| compound | symmetry | system | method | remark | abs. coeff. (589 nm) [per μm] | photovoltaic efficiency limit for an absorber thickness of 500 nm [%] | index of refraction n for 589 nm light | 589 nm birefringence | ν$_d$ | expt. |
|---|---|---|---|---|---|---|---|---|---|---|
| Rb$_2$GeF$_6$ | P$\bar{3}$m1 | gap: HSE06, wavelength: 589, thickness: 500 | an independent-particle absorption spectrum (r2SCAN, shifted to HSE06's gap) | on HSE06's gap | 0.00 | 0.0 | 1.45 | 0.010 | 114.0 | Rb2GeF6 (phase not stated): refractive index = 1.3898 (at 589 nm, least principal value) |